Simulation summary

RPBE ΔSCF on r2SCAN+rVV10 geometries run on clean RuAl(110) slab, surface Ru atom (bonded to 6 Al and 4 Ru, and to Cl and W of the adsorbate; 0.2 Å above the adsorbate-free surface's top heavy atom; one of 2 alike) beside intact adsorbed WOCl4, coverage 1.00 per nm² (remark: its lab check passed, but had no case like this; at best metastable, as a reacted form is lower) finished: Ru 3d5/2 binding energy shift relative to the substrate peak = 0.25 eV